First-principles data

r2SCAN meta-GGA run on IrNiTb2 in Pmc21, No. 26 finished: formation enthalpy = -0.68 eV atom⁻¹
r2SCAN meta-GGA run on claudetite II (arsenious oxide) finished: formation enthalpy = -1.26 eV atom⁻¹ [lab value: formation enthalpy = -312.8 kcal/mol for As4O6 (monoclinic, 298 K)]
r2SCAN meta-GGA run on Li3CsF4 in P-62c, No. 190 finished: formation enthalpy = -3.05 eV atom⁻¹
r2SCAN meta-GGA run on Mg4Rh3PtGa in Amm2 finished: formation enthalpy = -0.66 eV atom⁻¹
r2SCAN meta-GGA run on ErHS in P4/nmm, No. 129 finished: formation enthalpy = -1.70 eV atom⁻¹
r2SCAN meta-GGA run on Rh5Ca2B4 in Fmmm, No. 69 finished: formation enthalpy = -0.69 eV atom⁻¹
r²SCAN+rVV10 run on LaSeBr in R-3m, No. 166 finished: formation enthalpy = -2.27 eV atom⁻¹
r²SCAN+rVV10 run on LaErCl6 in P-3 finished: formation enthalpy = -2.75 eV atom⁻¹
r²SCAN+rVV10 run on Th2Si3Te in Ama2, No. 40 finished: formation enthalpy = -0.79 eV atom⁻¹
r2SCAN meta-GGA run on SnGaBaF7 in P-1, No. 2 finished: formation enthalpy = -3.18 eV atom⁻¹
r²SCAN+rVV10 run on AlOF in Pmmn finished: formation enthalpy = -3.54 eV atom⁻¹
r2SCAN meta-GGA run on PbSrO2F2 in P-4m2, No. 115 finished: formation enthalpy = -2.41 eV atom⁻¹
r2SCAN meta-GGA run on NaVN2 in R-3m finished: formation enthalpy = -0.74 eV atom⁻¹
r2SCAN meta-GGA run on OsSr2H6 in Fm-3m, No. 225 finished: formation enthalpy = -0.69 eV atom⁻¹
r2SCAN meta-GGA run on Nb2KSe4 in P-3m1, No. 164 finished: formation enthalpy = -1.10 eV atom⁻¹
r2SCAN meta-GGA run on Ga8Rh7H in P4mm, No. 99, spin polarization neglected finished: formation enthalpy = -0.58 eV atom⁻¹
r2SCAN meta-GGA run on Al7CuTh4H in P3m1, No. 156, spin polarization neglected finished: formation enthalpy = -0.48 eV atom⁻¹
r²SCAN+rVV10 run on BeCaO2 in I-42d, No. 122 finished: formation enthalpy = -2.97 eV atom⁻¹
r2SCAN meta-GGA run on RbAlMo2O8 in P-3 finished: formation enthalpy = -2.44 eV atom⁻¹
r2SCAN meta-GGA run on TaSrN2 in R-3m, No. 166 finished: formation enthalpy = -1.21 eV atom⁻¹
r²SCAN+rVV10 run on NiAs-type MgPo in P63/mmc finished: formation enthalpy = -0.72 eV atom⁻¹
r2SCAN meta-GGA run on CoRhO3 in R-3 finished: formation enthalpy = -1.08 eV atom⁻¹
r²SCAN+rVV10 run on LaAgSi in I41md finished: formation enthalpy = -0.57 eV atom⁻¹
r²SCAN+rVV10 run on BaNaAs in P4/nmm, No. 129 finished: formation enthalpy = -1.06 eV atom⁻¹
DFT (PBE) run on Ir2BaP2 in I4/mmm, No. 139 finished: formation enthalpy = -0.87 eV atom⁻¹
DFT (PBE) run on InLa3 in Fm-3m, No. 225 finished: formation enthalpy = -0.16 eV atom⁻¹
r2SCAN meta-GGA run on ThYP2 in R-3m, No. 166 finished: formation enthalpy = -1.81 eV atom⁻¹
r²SCAN+rVV10 run on HfW2Au in P4/nmm finished: formation enthalpy = -0.23 eV atom⁻¹
DFT (PBEsol) run on AlIr7 in Fm-3m, No. 225 finished: formation enthalpy = -0.22 eV atom⁻¹
r²SCAN+rVV10 run on Zn3Cs2S4 in C222, No. 21 finished: formation enthalpy = -1.15 eV atom⁻¹
r2SCAN meta-GGA run on RhTlSe2 in R-3m, No. 166 finished: formation enthalpy = -0.47 eV atom⁻¹
r²SCAN+rVV10 run on Cu4CsAs2 in P63/mmc, No. 194 finished: formation enthalpy = -0.22 eV atom⁻¹